Computed values

Crystal & Space group & Functional & Remark & Formation enthalpy [eV per atom] \\
\hline
Ga5Al3N3SbAs4 & P3m1 & DFT (PBE) & doubtful: it includes the strain energy of another functional's geometry & -0.17 \\
ordered Si0.5Sn0.5 & No. 166 & DFT (PBEsol) & - & 0.22 \\
Cs2PdHgI3Cl3 & No. 42 & DFT (PBE) & - & -1.06 \\
Sn4GeCSi10 & Pm & DFT (PBEsol) & doubtful: it includes the strain energy of another functional's geometry & 0.22 \\